Computed values

We ran DFT (LDA) on Te incorporated on the Sb sublattice (Te_Sb) in ordered GaAs0.6Sb0.4 (#8) (1/6 substitution) (remark: doubtful: it includes the strain energy of another functional's geometry) and found that its ΔE_sub is 0.33 eV.